Simulation summary

Task: estimate the MACE-MPA-0 (machine-learned potential) result for MgCo4In3 [P4/mmm] (remark: without LO-TO splitting).
Answer: highest zone-center phonon frequency 273 cm-1

Task: estimate the MACE-MPA-0 (machine-learned potential) result for Nb [Im-3m, cubic] (ε_biax = -0.8% in the (110) plane).
Answer: energy relative to the unstrained cell 0.074 meV/atom and mean in-plane stress, positive in tension -0.099 GPa

Task: estimate the HSE06 hybrid DFT result for OsAsSe [P2_1/c, monoclinic].
Answer: density 10.88 g/cm³, mean distance to the nearest neighbour 2.444 Å, lattice constant a 6.078 Å, lattice constant b 6.067 Å, lattice constant c 6.156 Å and β of the conventional cell 112.3 °
When it is measured, the density is 10.77 g/cm³ (arsenopyrite type, 298 K, X-ray density).

Q: What does MACE-MPA-0 (machine-learned potential) give for ordered Sr2Zn0.5Cd0.5Pb2OS6 [P-4, tetragonal]?
A: The formation energy is -0.97 eV/atom.